Simulation summary

ωB97M-V/SMD//B3LYP-D4 run on the aqueous cleavage of the Si-N bond of Si(OSiH3)2(NH2)-NHSiH3 (a cluster model of silicon oxynitride) by HF, 3 further explicit waters, etchant at 1 mol/L, a second alternative to the lowest path found, associative path (remark: this method missed its lab check; ωB97M-V's Si-N barriers are far below those from measured etch rates) finished: ΔG‡ at 25 °C (maximum rise in G from the reactants or any prior minimum) = 75.8 kJ/mol
r²SCAN-D4/SMD//B3LYP-D4 run on aqueous cleavage of the In-N bond of [In(OH)3-NH2]⁻ (a cluster model of InN in an alkali) by acid hydrolysis with H3O⁺, 3 additional explicit water molecules, 1 M etchant, hydrolysis (remark: this method missed its lab check; the metal has fewer neighbors than in many solids, so may react far more easily than its film; the metal may hold too few waters; ωB97M-V's barriers on metals are below measured ones) finished: ΔG‡ at 25 °C (maximum rise in G from the reactants or any prior minimum) = 44.3 kJ/mol, log10(k_Eyring/s⁻¹) per bond at 25 °C with 1 mol/L etchant = 5.0
PBE0-D3(BJ)/SMD//B3LYP-D4 run on the aqueous cleavage of the Si-O bond of Si(OH)3-OSiF3 (a cluster model of SiO2) by water, 3 further explicit waters, in pure water, associative path (remark: this method missed its lab check) finished: ΔG‡ at 25 °C (maximum rise in G from the reactants or any prior minimum) = 73.1 kJ/mol, decadic logarithm of the Eyring–Polanyi rate per bond in s⁻¹ at 25 °C in neat water = 0.0
LC-ωPBE-D3(BJ)/SMD//B3LYP-D4 run on the aqueous cleavage of the In-P bond of In(OH)2(H2O)-PH2 (a cluster model of InP) by HF, 3 further explicit waters, etchant at 1 mol/L, an alternative to the lowest path found, a path on which the metal first binds the new group (remark: this method missed its lab check; the metal has fewer neighbors than in many solids, so may react far more easily than its film; the metal may hold too few waters; ωB97M-V's barriers on metals are below measured ones) finished: ΔG‡ at 25 °C (maximum rise in G from the reactants or any prior minimum) = 77.3 kJ/mol
r²SCAN-D4/SMD//B3LYP-D4 run on aqueous-phase reaction in which HO2⁻ oxidizes the Ge-Ge bond of the germanium model cluster Ge(OH)3-GeH3, 1 M etchant, +3 explicit H2O, multi-step oxidation (remark: this method missed its lab check; ωB97M-V's barriers for Ge and SiGe are far above those from measured etch rates) finished: ΔG‡ at 25 °C (maximum rise in G from the reactants or any prior minimum) = 23.9 kJ/mol, log10(k_Eyring/s⁻¹) per bond at 25 °C with 1 mol/L etchant = 8.6
ωB97M-V/C-PCM//B3LYP-D4 run on Ge(GeH3)F2-H oxidation at the Ge-H bond (Ge cluster model, oxidant: H2O2, solvent: water), 1 M etchant, +3 explicit H2O, multi-step oxidation (remark: this method missed its lab check; probably too high, as this functional overestimates saddles with a long O-O bond; ωB97M-V's barriers for Ge and SiGe are far above those from measured etch rates) finished: ΔG‡ at 25 °C (maximum rise in G from the reactants or any prior minimum) = 135.8 kJ/mol, log10(k_Eyring/s⁻¹) per bond at 25 °C with 1 mol/L etchant = -11.0
ωB97M-V/SMD//B3LYP-D4 run on the aqueous cleavage of the Ge-Si bond of Ge(GeH3)2(OH)-SiH3 (a cluster model of SiGe) by HF, 3 further explicit waters, etchant at 1 mol/L, direct path with no adduct (remark: this method missed its lab check; ωB97M-V's barriers for Ge and SiGe are far above those from measured etch rates) finished: ΔG‡ at 25 °C (maximum rise in G from the reactants or any prior minimum) = 151.1 kJ/mol, log10(k_Eyring/s⁻¹) per bond at 25 °C with 1 mol/L etchant = -13.7, base-10 logarithm of the second-order rate constant per bond in L/(mol·s) from the Eyring equation at 25 °C and infinite dilution = -13.7
LC-ωPBE-D3(BJ)/SMD//B3LYP-D4 run on the aqueous cleavage of the Si-H bond of Si(OSiH3)3-H (a cluster model of silicon's native oxide) by HF with HCl, 3 further explicit waters, etchant at 1 mol/L, its parts already together, associative path (remark: this method missed its lab check) finished: ΔG‡ at 25 °C (maximum rise in G from the reactants or any prior minimum) = 89.8 kJ/mol, decadic logarithm of the Eyring–Polanyi rate per bond in s⁻¹ at 25 °C with the pre-formed etchant complex at 1 mol dm⁻³ = -2.9
r²SCAN-D4/SMD//B3LYP-D4 run on the aqueous cleavage of the Si-O bond of Si(OSiH3)2(NH2)-OSiH3 (a cluster model of silicon oxynitride) by HF, 3 further explicit waters, etchant at 1 mol/L, associative path (remark: this method missed its lab check; probably overstates the barrier, as another protonated group would leave first) finished: ΔG‡ at 25 °C (maximum rise in G from the reactants or any prior minimum) = 33.2 kJ/mol, log10(k_Eyring/s⁻¹) per bond at 25 °C with 1 mol/L etchant = 7.0
r²SCAN-D4/SMD//B3LYP-D4 run on aqueous cleavage of the Si-C bond of Si(OH)3-CH2SiH3 (a cluster model of SiC or SiCO) by two HF, 3 further explicit waters, etchant at 1 mol/L, its parts already together, a second alternative to the lowest path found, direct path with no adduct (remark: this method missed its lab check) finished: ΔG‡ at 25 °C (maximum rise in G from the reactants or any prior minimum) = 139.7 kJ/mol
DLPNO-CCSD(T)/CBS//B3LYP-D4 plus ωB97M-V/SMD solvation run on aqueous-phase oxidation of SiH2(OH)-SiH2OH (a model cluster for silicon) by HO2⁻ at the Si-Si bond, 1 M etchant, +3 explicit H2O, multi-step oxidation (remark: this method missed its lab check) finished: ΔG‡ at 25 °C (maximum rise in G from the reactants or any prior minimum) = 27.3 kJ/mol, log10(k_Eyring/s⁻¹) per bond at 25 °C with 1 mol/L etchant = 8.0
r²SCAN-D4/SMD//B3LYP-D4 run on the aqueous cleavage of the Si-O bond of Si(CH3)(OH)2-OH (a cluster model of a low-k organosilicate) by HF with H3O⁺, 3 further explicit waters, etchant at 1 mol/L, its parts already together, associative path (remark: this method missed its lab check) finished: ΔG‡ at 25 °C (maximum rise in G from the reactants or any prior minimum) = 59.3 kJ/mol, decadic logarithm of the Eyring–Polanyi rate per bond in s⁻¹ at 25 °C with the pre-formed etchant complex at 1 mol dm⁻³ = 2.4
r²SCAN-D4/SMD//B3LYP-D4 run on aqueous Ge-Si scission with F⁻ as the etching species (Ge(OH)2F-SiH3 cluster for SiGe), 3 additional explicit H₂O, etchant at 1 mol L⁻¹, alternative pathway (associative) rather than the lowest found (remark: this method missed its lab check; ωB97M-V's barriers for Ge and SiGe are far above those from measured etch rates) finished: ΔG‡ at 25 °C (maximum rise in G from the reactants or any prior minimum) = 152.0 kJ/mol
ωB97M-V/C-PCM//B3LYP-D4 run on aqueous Ga(OH)2(H2O)-OGa(OH)2(H2O) + H2O2 reaction (Ga–O cleaved, etchant O–O bond preserved, Ga2O3 cluster model), 1 M etchant, 3 more waters treated explicitly, bond from the metal to the incoming group forms first (remark: this method missed its lab check; the metal has fewer neighbors than in many solids, so may react far more easily than its film; the metal may hold too few waters; ωB97M-V's barriers on metals are below measured ones; forms with a further bridge, which can be much lower, were left out) finished: ΔG‡ at 25 °C (maximum rise in G from the reactants or any prior minimum) = 31.7 kJ/mol, log10(k_Eyring/s⁻¹) per bond at 25 °C with 1 mol/L etchant = 7.2
r²SCAN-D4/SMD//B3LYP-D4 run on the aqueous cleavage of the Si-O bond of Si(OSiH3)2F-OSiH3 (a cluster model of SiO2) by H3PO4, 3 further explicit waters, etchant at 1 mol/L, an alternative to the lowest path found, associative path (remark: this method missed its lab check) finished: ΔG‡ at 25 °C (maximum rise in G from the reactants or any prior minimum) = 52.9 kJ/mol
PBE0-D3(BJ)/SMD//B3LYP-D4 run on wet-chemical oxidation of the Ge-H bond in GeH3-H with aqueous PAA (peracetic acid), one-step oxidation pathway at c_etchant = 1 M, model with 3 additional explicit H₂O (remark: this method missed its lab check; B3LYP-D4 and ωB97M-V disagree, so the saddle may be misplaced; ωB97M-V's barriers for Ge and SiGe are far above those from measured etch rates) finished: ΔG‡ at 25 °C (maximum rise in G from the reactants or any prior minimum) = 105.0 kJ/mol, log10(k_Eyring/s⁻¹) per bond at 25 °C with 1 mol/L etchant = -5.6
PBE0-D3(BJ)/SMD//B3LYP-D4 run on aqueous-phase H2O2/HF oxidation of the Si–Si bond in a Si(SiH3)(OH)2-SiH3 cluster representing silicon, 3 further explicit waters, etchant at 1 mol/L, its parts already together, an alternative to the lowest path found, multistep oxidation (remark: this method missed its lab check) finished: ΔG‡ at 25 °C (maximum rise in G from the reactants or any prior minimum) = 74.5 kJ/mol
PBE0-D3(BJ)/SMD//B3LYP-D4 run on the aqueous cleavage of the Al-N bond of Al(OH)2(H2O)-NHAl(OH)2(H2O) (a cluster model of AlN) by acid hydrolysis with H3O⁺, 3 further explicit waters, etchant at 1 mol/L, hydrolysis (remark: this method missed its lab check; the metal has fewer neighbors than in many solids, so may react far more easily than its film; the metal may hold too few waters; ωB97M-V's barriers on metals are below measured ones; forms with a further bridge, which can be much lower, were left out) finished: ΔG‡ at 25 °C (maximum rise in G from the reactants or any prior minimum) = 57.2 kJ/mol, log10(k_Eyring/s⁻¹) per bond at 25 °C with 1 mol/L etchant = 2.8
PBE0-D3(BJ)/SMD//B3LYP-D4 run on aqueous cleavage of the Ge-Si bond of Ge(OSiH3)2(SiH3)-SiH3 (a cluster model of SiGe under its native oxide) by HF, 3 added explicit waters, c(etchant) = 1 mol/L, direct no-adduct path instead of the lowest path located (remark: this method missed its lab check; ωB97M-V's barriers for Ge and SiGe are far above those from measured etch rates) finished: ΔG‡ at 25 °C (maximum rise in G from the reactants or any prior minimum) = 154.3 kJ/mol
PBE0-D3(BJ)/SMD//B3LYP-D4 run on Si–O bond cleavage by H2O in the gallium silicate cluster Si(OH)3-OGa(OH)2(H2O) in aqueous solution, in pure water, 3 extra waters treated explicitly, associative pathway other than the most favorable one found (remark: this method missed its lab check; the metal has fewer neighbors than in many solids, so may react far more easily than its film; the metal may hold too few waters; forms with a further bridge, which can be much lower, were left out) finished: ΔG‡ at 25 °C (maximum rise in G from the reactants or any prior minimum) = 78.4 kJ/mol
ωB97M-V/C-PCM//B3LYP-D4 run on the aqueous cleavage of the Si-N bond of SiF2-NH in the ring SiF2NH(SiH2NH)2 (a cluster model of silicon nitride) by HF2⁻, 3 further explicit waters, etchant at 1 mol/L, an alternative to the lowest path found, associative path (remark: this method missed its lab check; ωB97M-V's Si-N barriers are far below those from measured etch rates) finished: ΔG‡ at 25 °C (maximum rise in G from the reactants or any prior minimum) = 67.3 kJ/mol
ωB97M-V/C-PCM//B3LYP-D4 run on the aqueous cleavage of the Si-N bond of Si(NHSiH3)(OSiH3)(OH)-NHSiH3 (a cluster model of silicon oxynitride) by OH⁻, 3 further explicit waters, etchant at 1 mol/L, associative path (remark: this method missed its lab check; ωB97M-V's Si-N barriers are far below those from measured etch rates) finished: ΔG‡ at 25 °C (maximum rise in G from the reactants or any prior minimum) = 37.0 kJ/mol, log10(k_Eyring/s⁻¹) per bond at 25 °C with 1 mol/L etchant = 6.3
r²SCAN-D4/SMD//B3LYP-D4 run on the aqueous cleavage of the Si-Si bond of SiH2(OH)-SiH2CH3 (a cluster model of carbon-doped silicon) by OH⁻, 3 further explicit waters, etchant at 1 mol/L, associative path (remark: this method missed its lab check) finished: ΔG‡ at 25 °C (maximum rise in G from the reactants or any prior minimum) = 67.5 kJ/mol, log10(k_Eyring/s⁻¹) per bond at 25 °C with 1 mol/L etchant = 1.0
ωB97M-V/C-PCM//B3LYP-D4 run on aqueous cleavage of the Si-O bond of Si(OH)2(O⁻)-OSiH3 (a cluster model of SiO2 in an alkali) by water (helped by H3PO4), extra explicit waters: 3, etchant: 1 M, mechanism: associative (remark: this method missed its lab check) finished: ΔG‡ at 25 °C (maximum rise in G from the reactants or any prior minimum) = 60.0 kJ/mol, log10(k_Eyring/s⁻¹) per bond at 25 °C with 1 mol/L etchant = 2.3